Simulation summary

tetragonal Sc5CS4 (space group I4/m) / r2SCAN / energy of formation: -1.90 eV/atom
monoclinic NaLi2Ba4AgB4S12 (space group P2_1) / r2SCAN / energy of formation: -1.37 eV/atom
SnSiAs2 (space group P2/m) / r2SCAN / energy of formation: -0.04 eV/atom
Ga5Al7O16 (space group P63/mmc) / r2SCAN / energy of formation: -2.72 eV/atom
beta-LuBO3 / r2SCAN / energy of formation: -3.31 eV/atom
hexagonal HoAlB4 (space group P6/mmm) / r2SCAN / energy of formation: -0.35 eV/atom
cubic SbP (space group Fm-3m) / r2SCAN / energy of formation: 0.16 eV/atom
Th2TiO6 (space group Ccce) / HSE06 / energy of formation: -3.72 eV/atom
orthorhombic KTaWSi4N8 (space group Pmm2) / r2SCAN / energy of formation: -1.15 eV/atom
cubic Sc8N7 (space group Fm-3m) / r2SCAN / energy of formation: -2.04 eV/atom
monoclinic Co2Pt3O8 (space group C2/m) / r2SCAN+U / energy of formation: -0.88 eV/atom
tetragonal Sr8TiSb (space group P4/nmm) / r2SCAN / energy of formation: -0.22 eV/atom